Simulation summary

## Ga2PtMg in Cmcm
DFT (r2SCAN) results
K0: 106 GPa